Calculated properties

A P dopant on a Se site in orthorhombic CsAs2Se3 (#62) (on the 8d position, fractional coordinates 0.14, 0.01, 0.85) was studied in r²SCAN+rVV10 with HSE06 band edges, where its E_ZPL (electron capture, initial charge 0) equals 1.21 eV, its reorganisation energy λ for electron capture by a centre of charge 0 equals 0.35 eV, its ⟨ħω⟩ (e⁻ capture, initial q = 0) equals 18 meV, its lower-bound estimate of the Huang–Rhys parameter S for electron trapping in charge state 0 equals 18.9, its classical barrier for electron capture by multiphonon emission at a center of charge 0 equals 0.53 eV and its emission peak energy for radiative electron capture in charge state 0 equals 0.86 eV.
A (010) slab of monoclinic Cu3Bi2O8 (#14) (Bi termination above O and, on the other side, Cu2O4 termination above Bi) was studied in DFT (r2SCAN), where its surface energy γ̄ (mean of top and bottom surfaces) equals 0.40 J/m2 and its average isotropic surface stress (positive = tensile) equals 1.1 N/m.
Within DFT (r2SCAN), a (111) slab of orthorhombic Rh5La2B4 (#69) (Rh termination above La and, on the other side, La termination above B) is found to have a surface energy γ̄ (mean of top and bottom surfaces) of 1.80 J/m2 and an average isotropic surface stress (positive = tensile) of 2.0 N/m.
A Zr dopant on an Y site in trigonal Sc2YN3 (#164) (under the most favorable growth conditions for the defect) was studied in r²SCAN with HSE06 band edges (remark: Its formation energy is below zero at every Fermi level, so either the crystal takes up this defect in bulk, or a competing phase that would limit it isn't listed), where its formation energy at the VBM for charge state +1 equals -1.38 eV and its formation energy at the VBM for charge state 0 equals -0.47 eV.
Ti2Te3S (Pm) was studied in r²SCAN+rVV10, where its formation energy from the elements equals -1.00 eV per atom.
Within hybrid DFT (HSE06), a complex of a Lu dopant on a Hf site and a La dopant on a Hf site in monoclinic HfO2 (#14) is found to have an association energy for La_{Hf}′ + Lu_{Hf}′ → (La_{Hf}–Lu_{Hf})′′ (isolated defects minus complex) of -0.15 eV.
Within hybrid DFT (HSE06), a (010) slab of monoclinic VCsF4 (#13) (Cs termination above Cs and 4 F, from the bulk band edges) is found to have an electron affinity χ of 0.88 eV.
Within r²SCAN+rVV10 with HSE06 band edges, a Co dopant on a Sr site in trigonal Sr2BaAs2 (#164) (under the most favorable growth conditions for the defect) is found to have a formation energy at the VBM for charge state -3 of 8.50 eV.
Within r²SCAN+rVV10, the (001) surface of CuInSiTe4 (I-4) (ending in 2 Te over CuIn, from the bulk band edges) is found to have an electron affinity χ of 3.90 eV.
Within DFT (r2SCAN), a (011) slab of orthorhombic V3La5O7Se6 (#59) (OSe termination above La) is found to have an isotropic part of the surface stress tensor (positive for tension) of 0.8 N/m.
Within RPA+ on r²SCAN's orbitals, P migration by the vacancy mechanism in GaAs (zinc-blende, on As's site, paired with a vacancy of As, charge +1) (remark: this method missed its lab check) is found to have an energy barrier for migration in three dimensions of 2.57 eV.
Within r²SCAN+rVV10 with HSE06 band edges, a vacant Ge site in orthorhombic Hg2GeO4 (#70) (remark: further charges may be stable) is found to have a N_unpaired (q = +3) of 1, a N_unpaired (q = +1) of 1, a N_unpaired (q = 0) of 0.00, a N_unpaired (q = -1) of 1 and a N_unpaired (q = -2) of 0.00.